Simulation summary

Crystal & System & Method & Remark & Electron affinity (EA) based on the bulk conduction band edge, averaged over the top and bottom surfaces [eV] \\
\hline
free-standing (101) slab of tetragonal (P42/nmc) Hf$_{0.5}$Zr$_{0.5}$O$_2$ with 8 cation layers & 4 H$_2$O adsorbed on each side of the slab per 45 Å² cell, Hf and Zr on alternating planes, indexed to a 3.6 × 3.6 × 5.2 Å bulk cell & one-shot HSE06 on r²SCAN+rVV10 orbitals and geometries & not checked against measurements; sensitive to the arrangement of H; the k-mesh can miss a band edge & 0.47 \\
Pca2_1 HfO$_2$ (110) slab in vacuum (8 cation layers) & c-axis polarization, 1 H$_2$O added to each side of the slab, in-plane cell area 36 Å² & one-shot HSE06 on r²SCAN+rVV10 orbitals and geometries & not checked against measurements; sensitive to the arrangement of H; the k-mesh can miss a band edge & 0.99 \\
free-standing (110) slab of tetragonal (P42/nmc) ZrO$_2$ with 12 cation layers & indexed with a = 3.6 Å, b = 3.6 Å, c = 5.2 Å, no adsorbates & one-shot HSE06 on r²SCAN+rVV10 orbitals and geometries & not checked against measurements; it may have no barrier to the lower form; only metastable; the k-mesh can miss a band edge & 2.98 \\